With HSE, we obtain for the point defect Se_S in 1T-hafnium(IV) sulfide a nearest-neighbour Se–Hf distance, charge state 0 of 2.65 Å and an off-centre displacement of the Se atom at charge 0 of 0.14 Å.